Task: estimate the transition-state theory on HSE06-D3(BJ)//r2SCAN+rVV10 result for the reaction MoCl5 → MoCl4* + Cl* at a full inhibitor layer of (dimethylamino)trimethylsilane (bound by SiMe3(NMe2) + H* → SiC3H9* + C2H7N; 2.7 per nm²) on amorphous WO3 with 4.1 OH per nm² (a model of tungsten's native oxide) (1.46 nm² cell, gas at 10 Pa) (remark: not checked against measurements; a higher saddle may lie on the way; a surface atom is drawn up, over an unknown barrier; an unconfirmed saddle; one patch of a glass that a learned potential made; with estimated vibrations).
Answer: log10 of the reverse rate constant in s⁻¹ at 400 °C 4.4

Q: What does rev-vdW-DF2 give for Ir substituting for one Al atom at a depth of 2.1 Å in Al/Ni-terminated NiAl(110) (remark: this method missed its lab check on pure metals)?
A: The E_sub (Ir replacing Al, solid Ir and Al as references) is 1.32 eV and the energy change on moving the impurity to this site from an equivalent site 4.2 Å below the surface is -0.04 eV.

Q: What does DFT-PBEsol give for interstitial Ar in monoclinic HfO2 [P21/c] (in the lowest form on its migration path) (remark: not checked against measurements)?
A: The lowest principal elastic dipole moment at charge 0 (positive sign: defect expands the lattice) is 11.7 eV, the intermediate eigenvalue of the elastic dipole tensor in charge state 0 (positive for lattice expansion) is 15.1 eV and the elastic dipole tensor, max. principal value (q = 0, > 0 for expansion) is 17.9 eV.

Q: What does r2SCAN+rVV10 give for the reaction H* + H* → H2(g) (recombinative desorption) at neighbouring atoms of two dimers in one row (Si-H and Si-H) on otherwise clean Si(001)-2×1 with one C atom in the nearest like top site not bonded to the site (2.36 nm² simulation cell) (remark: not checked against measurements; a bare dimer is flat rather than buckled in some state; a state with two lone dangling bonds may have a lower, spin-polarized form)?
A: The reaction energy ΔEr to the isolated products is 2.01 eV and the reaction energy, final state = products on the surface before desorption is 2.08 eV.

Task: estimate the r2SCAN+rVV10//rev-vdW-DF2 result for AlH(CH2CHCH2)(ads) on CoAl(110) with Al/Co termination (remark: the same calculation in rev-vdW-DF2 missed its lab check; the slab's lower magnetic state isn't used).
Answer: ΔEf (vs. Al(s), CH4(g), H2(g)) 0.96 eV

Task: estimate the PBE0-D3(BJ)/SMD//B3LYP-D4 result for the In-O bond-breaking reaction in aqueous etching of In silicate by the F⁻ ion (cluster model In(OH)2(H2O)-OSi(OH)3) (3 additional explicit waters, etchant concentration 1 mol/L, via initial coordination of the entering group to the metal) (remark: this method missed its lab check; the metal has fewer neighbors than in many solids, so may react far more easily than its film; the metal may hold too few waters; ωB97M-V's barriers on metals are below measured ones; forms with a further bridge, which can be much lower, were left out).
Answer: Gibbs free energy barrier at 25 °C (largest rise from the reactants or any preceding minimum) 28.6 kJ mol⁻¹ and log10(k_Eyring/s⁻¹) per bond at 25 °C with 1 mol/L etchant 7.8

Q: What does hybrid DFT (HSE06) give for the complex formed by a substitutional Al atom and a substitutional In atom (Al_{Si}–In_{Si}) in diamond cubic Si [Fd-3m, cubic] (charge -1, spin 1/2, about C3v symmetry, nucleus: Si with 3 Si at 2.34 to 2.35 Å and 1 Al at 2.39 Å, 2.39 Å from the atom with the most spin, mean of 3 alike)?
A: The net unpaired spin inside the atomic Voronoi polyhedron is 0.025 electrons, the Ns↑ − Ns↓ in the atom's PAW sphere is 0.001 electrons, the site-projected net spin of p character (PAW sphere) is 0.006 electrons and the d-orbital spin population in the atom's PAW sphere is 0.003 electrons.

Q: What does HSE06 on r2SCAN+rVV10 geometries give for a free-standing (001) film of 6 cation layers cut from polar orthorhombic (Pca21) ZrO2 (polar axis c, with 1 × (O replaced by N on the positive face and H⁺ added on the negative face) per 27 Å² cell) (remark: not checked against measurements; rough, as the bare film leaves this phase)?
A: The ΔE per added surface charge pair vs. the bare slab (NH3 consumed, H2O released, ΔE < 0 is favorable) is 2.318 eV.

Q: What does optB88-vdW//rev-vdW-DF2 give for the splitting of surface-bound AlF into adsorbed aluminum and fluorine atoms on Rh(211) (remark: the same calculation in rev-vdW-DF2 missed its lab check)?
A: The Ea from the adsorbed reactant is 1.71 eV and the ETS − E(gas-phase reactant) is -2.04 eV.

Task: estimate the harmonic transition-state theory on rev-vdW-DF2 result for SiHCH3* dissociation to CH3* and SiH* on the silicon-terminated (021) surface of C49-phase TiSi2 (a < c < b setting) (remark: this method missed its lab check on barriers).
Answer: log10 of the forward rate constant in s⁻¹ at 200 °C 0.3, log10 of the forward rate constant in s⁻¹ at 300 °C 2.5, log10 of the forward rate constant in s⁻¹ at 400 °C 4.0 and log10 of the site-normalized backward rate constant in s⁻¹ at unit coverages, 300 °C -1.2

Q: What does r2SCAN+rVV10 give for Gd-Ta co-doped m-ZrO2 (P21/c), 6.25 cat% Gd and 6.25 cat% Ta (fully relaxed Zr28Gd2Ta2O64 supercell, one special quasi-random structure) (remark: not checked against measurements)?
A: The shortest pseudocubic lattice parameter is 5.136 Å, the intermediate edge length of the pseudocubic cell is 5.246 Å and the longest pseudocubic lattice parameter is 5.291 Å.

Q: What does rev-vdW-DF2 give for CHC/HfN(100), Hf/N-terminated surface (periodic surface cell of 1.03 square nanometres)?
A: The work function at an adsorbate density of 6.8 nm⁻² is 3.97 eV and the mean Bader charge per adsorbate at 6.8 per nm² is -0.76 e.